{"compound": "a-InGaZnO4 model prepared by cooling at 270 K/ps", "system": "O atom (bonded to 2 Ga and 2 Zn; 3.96 Å from the defect) at an O vacancy holding one H (charge -1; as H on metal; the missing O was bonded to 2 In, 1 Ga and 1 Zn; nearest metals In at 1.9 Å, Ga at 1.9 Å, Zn at 2.0 Å, In at 2.7 Å and Ga at 3.6 Å)", "method": "r2SCAN", "remark": "such values missed their lab check; a learned potential made the glass; it may ionize in a larger cell; metals trap two of the electrons, and in HSE06 such forms are almost never as stable as charge +1", "quadrupole coupling C_Q of ¹⁷O [MHz]": 2.81, "field-gradient asymmetry η": 0.61}